Ge₄SSeTe₂ (space group Pm, no. 6), sheet, layer count 1 by DFT (r2SCAN) => harmonic mean of the directional hole effective masses 0.143 mₑ
GaSc₂AlO₆ (space group R3, no. 146) by DFT (PBEsol) (remark: doubtful) => harmonic mean of the directional hole effective masses 1.062 mₑ
Mg₂GeSnN₄ (space group Pc, no. 7) by DFT (PBE) => harmonic mean of the directional hole effective masses 0.508 mₑ
Sn₃ZnO₄ (space group Pmm2, no. 25) by rVV10 => harmonic mean of the directional hole effective masses 0.715 mₑ
ScInN₂ (space group C2/m, no. 12) by DFT (PBE) (remark: doubtful) => harmonic mean of the directional hole effective masses 0.651 mₑ
AlInGa₂Zn₂O₈ (space group C2/m, no. 12) by PBE+U (remark: doubtful) => harmonic mean of the directional hole effective masses 2.174 mₑ
Sr₃ZrSn₂O₉ (space group Cmmm, no. 65) by PW91 => harmonic mean of the directional hole effective masses 1.176 mₑ
Ag₂In₂SeS₃ (space group C2, no. 5) by DFT (PBE) (remark: doubtful: the gap is so narrow that the bands may be inverted) => harmonic mean of the directional hole effective masses 0.138 mₑ